Calculated properties

rhombohedral LaAlO3 (R-3c), interstitial H next to interstitial H
functional: HSE06 hybrid DFT
net spin moment (charge +2): 0 μB
net spin moment (charge 0): 0 μB